crystal & space group & system & functional & result \\
\hline
diamond cubic elemental silicon & Fd$\bar{3}$m & antimony-nitrogen pair (Sb$_{\mathrm{Si}}$–N$_{\mathrm{i}}$), Cs geometry, charge q = +2 & HSE06 at r²SCAN's lattice & average N–Si bond length (2 bonds of the defect N, 64-site supercell, single k-point) 1.718 Å \\
α-quartz silicon(IV) oxide & - & nitrogen-lithium pair (N$_{\mathrm{O}}$–Li$_{\mathrm{i}}$), defect charge +1, C1 point symmetry & DFT-r2SCAN & average distance between the defect N atom and 2 neighboring Si atoms 1.724 Å; net spin magnetic moment 1 Bohr magnetons \\